| Formula | Symmetry | Case | Method | Average volume per atom [A^3/atom] |
|---|---|---|---|---|
| Cd₃Hg₂Se₅ | I4̄m2, No. 119 | uniaxial strain ∥ [100]: +1% | hybrid DFT (HSE06) | 29.3 |